Calculated properties

NaCa$_3$AlAs$_2$Se$_2$ (P2/m, No. 10), V$_{Se}^{0}$ center | r²SCAN+rVV10 | change in net spin moment caused by a single vacancy: 0.00 μB
RbMgBi (P4/nmm, No. 129) | G₀W₀@r²SCAN (with r²SCAN's spin-orbit coupling added) | calculated smallest direct gap from G0W0 with spin-orbit coupling: 0.82 eV | calculated E$_g$,dir − E$_g$ (G0W0+SOC): 0.07 eV